r2SCAN+rVV10 run on triclinic ZrAs2Se5 in P-1, triclinic finished: density = 5.06 g/cm³, energy above competing phases = 40 meV/atom, cohesive energy = 3.84 eV/atom
r²SCAN run on TiNbWAu in P4/nmm finished: density = 12.84 g/cm³, energy above competing phases = 103 meV/atom, cohesive energy = 5.79 eV/atom, states at Fermi level = 0.95 per eV per atom
r2SCAN+rVV10 run on Fe2SBr2 in Pc finished: density = 4.50 g/cm³, energy above competing phases = 123 meV/atom, cohesive energy = 3.69 eV/atom
r²SCAN run on triclinic KCu2Cl4F in P-1, triclinic finished: density = 3.02 g/cm³, energy above competing phases = 25 meV/atom, cohesive energy = 3.16 eV/atom, states at Fermi level = 0.21 per eV per atom
r2SCAN+rVV10 run on monoclinic Sn2MoO4 in P21/c, monoclinic finished: density = 6.05 g/cm³, energy above competing phases = 41 meV/atom, cohesive energy = 5.20 eV/atom, states at Fermi level = 0.08 per eV per atom
r2SCAN+rVV10 run on Sc2Te2Se in P-1 finished: density = 5.07 g/cm³, energy above competing phases = 15 meV/atom, cohesive energy = 4.83 eV/atom
r²SCAN run on monoclinic BeBPSO8 in P2, monoclinic finished: density = 2.66 g/cm³, cohesive energy = 5.43 eV/atom
r²SCAN run on monoclinic Ir2Zn3Sn5 in C2/c, monoclinic, no spin finished: density = 9.30 g/cm³, cohesive energy = 3.71 eV/atom, states at Fermi level = 0.267 per eV per atom